First-principles data

compound & space group & functional & result \\
\hline
HfCo2Cu & P4/mmm, tetragonal & r2SCAN & imaginary part of the interband dielectric function at 3 eV 26; imaginary part of the interband dielectric function at 5 eV 7.2 \\
Cs2RbAcBr6 & P21/c, monoclinic & r2SCAN+rVV10 & unsigned quadrupole coupling constant (QCC) of Rb 5.58 MHz; highest ν_NQR(Rb) 2.81 MHz; V_zz(Ac) 2.88 ×10²¹ V/m²; EFG asymmetry parameter η at the Ac site 0.57 \\
Sn4BiSb5 & I4/mmm, tetragonal & r2SCAN+rVV10 & bulk modulus K 60 GPa \\
AgIO2F2 & Cmcm, orthorhombic & r2SCAN+rVV10 & mean Bader atomic volume of silver 19.6 Å³; mean Bader atomic volume of iodine 16.0 Å³; mean Bader atomic volume of oxygen 15.7 Å³; mean Bader atomic volume of fluorine 15.1 Å³ \\
FeMo2Se4 & P-1, triclinic & r2SCAN & electron DOS effective mass 0.88 m_e; effective density of states at the conduction band edge at 300 K 2.1e+19 cm^-3; CB1–CB2 separation 0.33 eV; hole eff. mass 0.58 m_e; m*_DOS,h 0.69 m_e; VB effective density of states at 300 K 1.4e+19 cm^-3 \\
Hf2Fe5B4 & Fmmm, orthorhombic & r2SCAN & plasma energy ħω_p 2.94 eV; √⟨v_F²⟩ 2.71 ×10⁵ m/s; product of resistivity and mean free path 16.8 ×10⁻¹⁶ Ω m²; minimum plasma energy ħω_p 2.44 eV; maximum plasma frequency 3.39 eV; ρ_0λ along the best axis 13.3 ×10⁻¹⁶ Ω m² \\
RbMn3AlO8 & Cm & HSE06 & max. abs. magnetic moment per Mn atom (within atomic spheres) 2.63 Bohr magnetons \\
Ce3PuO8 & R-3m, rhombohedral & r2SCAN+U & number of electrons in occupied 5d states per Ce atom 1.3; normalized first moment of the occupied Ce 5d projected density of states about the VBM -3.40 eV; number of electrons in occupied 4f states per Ce atom 0.8; normalized first moment of the occupied Ce 4f projected density of states about the VBM -1.84 eV; number of electrons in occupied 6d states per Pu atom 1.3; normalized first moment of the occupied Pu 6d projected density of states about the VBM -3.50 eV \\
NbPdS2 & P63/mmc & r2SCAN & Pd 4d PDOS at E_F (states/eV/Pd atom) 0.58; Nb 4d PDOS at E_F (states/eV/Nb atom) 0.70; S 3p PDOS at E_F (states/eV/S atom) 0.16 \\
SrLa2WO7 & P21/c, monoclinic & r2SCAN & modulus of rigidity 53.2 GPa; tensile modulus 137 GPa; Poisson's ratio σ 0.28; density ρ 7.01 g/cm³; bulk modulus 105 GPa; A_U 0.33 \\
Sr2CaO3 & Fddd, orthorhombic & r2SCAN & average electron effective mass 0.54 m_e \\
Ca3Bi4 & Cmcm, orthorhombic & r2SCAN+rVV10 & density of states at the Fermi energy 0.38 per eV per atom \\